Q: What does DD-PBE0 on HSE06 geometries give for the In-In pair (In$_{Sn}$–In$_{Sn}$) in rutile tin dioxide (space group P4$_2$/mnm, tetragonal) (charge 0, spin 1, about Cs symmetry, nucleus: Sn with 6 O at 2.05 to 2.08 Å, 7.4 Å from the atom with the most spin, mean of 2 alike) (remark: the isotropic part lacks core polarization)?
A: The isotropic ¹¹⁹Sn hyperfine coupling a is 8.77 MHz and the axial ¹¹⁹Sn hyperfine coupling b (A∥ = a + 2b) is -0.48 MHz.